r²SCAN+rVV10 run on amorphous In93Hf7 oxide (remark: a learned potential made the glass) finished: dens. = 7.128 g/cm³, Young's modulus of elasticity = 115 GPa, mean number of nearest neighbours around a cation = 5.65, average distance between bonded atoms = 2.159 Å, formation energy = -1.94 eV atom⁻¹